Computed values

Within DFT (r2SCAN), tetragonal Al2Cu2PtNiHf2 (P-4m2) is found to have an elastic shear modulus of 44.1 GPa, a modulus of elasticity of 122 GPa, a Poisson's ratio ν of 0.38, a theoretical density of 11 g/cm^3, a B of 167 GPa and a universal anisotropic index of 0.71.
trigonal NpInHgI6 (P312) was studied in r²SCAN+U, where its distance to the convex hull equals 62 meV/atom and its theoretical density equals 4.62 g/cm^3.
Within DFT (r2SCAN), C40 titanium disilicide (P6222) is found to have a zz component of the Ti electric-field-gradient tensor in its principal axis system of 0.99 ×10²¹ V/m², a ηQ(Ti) of 0.81, an unsigned quadrupole coupling constant (QCC) of Ti of 5.89 MHz, a Ti NQR frequency ν_NQR (highest line) of 1.17 MHz, a zz component of the Si electric-field-gradient tensor in its principal axis system of -2.38 ×10²¹ V/m² and a ηQ(Si) of 0.38.
Sc2Si3 (Fdd2) was studied in DFT (r2SCAN), where its unscreened plasma frequency equals 2.94 eV, its root-mean-square Fermi velocity equals 4.12 ×10⁵ m/s, its ρλ equals 25.3 ×10⁻¹⁶ Ω m², its smallest principal plasma frequency equals 2.45 eV, its largest intraband plasma frequency equals 3.23 eV and its figure of merit ρλ along the optimal transport axis equals 21.8 ×10⁻¹⁶ Ω m².
Within DFT (r2SCAN), the 99Ru Mössbauer effect in monoclinic Ru2VNbSb2 (Pm) is found to have a site-averaged isomer shift δIS (rel. to Ru metal) of -0.19 mm/s.
Within r²SCAN+rVV10, cubic strontium chloride is found to have an electron effective mass for density of states calculations of 1.1 m_e, a 300 K effective density of conduction-band states NC of 3e+19 cm^-3, an energy of the next conduction band above the lowest one of 0.72 eV, a hole effective mass of 1.1 m_e, a hole density-of-states effective mass of 3.9 m_e and an effective valence band density of states (300 K) of 2e+20 cm^-3.
Within DFT (r2SCAN), Ti2PdPt9 (P4/mmm) is found to have an unscreened plasma frequency of 4.34 eV, a root-mean-square Fermi velocity of 3.79 ×10⁵ m/s, a ρλ of 11.1 ×10⁻¹⁶ Ω m², a smallest principal plasma frequency of 3.18 eV, a largest intraband plasma frequency of 4.82 eV and a figure of merit ρλ along the optimal transport axis of 9.30 ×10⁻¹⁶ Ω m².
Within DFT (r2SCAN), tetragonal Ag2YLaAs4 (P4mm) is found to have an optical absorption per unit volume of a small spherical particle in water between 400 and 700 nm of 16 μm²/μm³ and an optical absorption per unit volume of a small spherical particle in water between 700 and 1350 nm of 8.1 μm²/μm³.